compound, symmetry, case, functional, remark, result
3C-SiC, -, "Rh(Si), net spin 1 μB at charge 0 and 2 μB at charge -1", DFT-r2SCAN, one charge would lose its carrier to a band, mass-weighted displacement ΔQ between the charge states (0/-1) 0.65 amu^½ Å; largest displacement of an atom between the charge states (0/-1) 0.05 Å
α-quartz GeO2, -, "V(O), net spin 0 μB at charge +2 and 1 μB at charge +1", DD-r2SCAN, one charge is never the lowest (negative U); an unsure charge correction, mass-weighted displacement ΔQ between the charge states (+2/+1) 12.52 amu^½ Å; largest displacement of an atom between the charge states (+2/+1) 1.26 Å
cubic diamond (C), -, "nearest-neighbor Al(C)–V(C) pair, net spin 1 μB at charge -2 and 0 μB at charge -3", DFT-HSE06, an unsure charge correction, mass-weighted displacement ΔQ between the charge states (-2/-3) 0.24 amu^½ Å; largest displacement of an atom between the charge states (-2/-3) 0.02 Å
HfZrO4, Pc, "nearest-neighbor La(Zr)–V(O) pair, on the O site with 1 Hf + 2 Zr neighbours at a mean 2.11 Å, net spin 1 μB at charge -2 and 0 μB at charge -3", DFT-r2SCAN, one charge is never the lowest (negative U), mass-weighted displacement ΔQ between the charge states (-2/-3) 2.84 amu^½ Å; largest displacement of an atom between the charge states (-2/-3) 0.21 Å
zinc-blende SiGe, -, "nearest-neighbor Sb(Si)–V(Si) pair, an ordered alloy, net spin 1 μB at charge 0 and 2 μB at charge -1", DD-r2SCAN, the same atoms are lower as another defect; the spin is unsure, mass-weighted displacement ΔQ between the charge states (0/-1) 2.48 amu^½ Å; largest displacement of an atom between the charge states (0/-1) 0.13 Å
monoclinic ZrO2, P21/c, "Sn(Zr), net spin 1 μB at charge -1 and 0 μB at charge -2", DD-r2SCAN, one charge is never the lowest (negative U), mass-weighted displacement ΔQ between the charge states (-1/-2) 2.08 amu^½ Å; largest displacement of an atom between the charge states (-1/-2) 0.20 Å
O interstitial defect near the Al2O3–GaN(0001) interface, -, "3.8 Å into the amorphous Al2O3 from interface 1, the Ga face, (0001), of GaN against Al2O3, bonded to 2 Al + 1 Ga at charge 0, bonded to 2 Al + 1 Ga at charge -2", DFT-HSE06, one site in one model; a metastable level; the defect moves or rebonds away from this site; this method missed its lab check; includes rebonding, mass-weighted displacement ΔQ between the charge states (0/-1) 6.4 amu^½ Å
monoclinic HfO2, P21/c, "Sc on Hf's site next to interstitial Cu, net spin 0 μB at charge +2 and 1 μB at charge +1", DFT-r2SCAN, -, mass-weighted displacement ΔQ between the charge states (+2/+1) 1.85 amu^½ Å; largest displacement of an atom between the charge states (+2/+1) 0.10 Å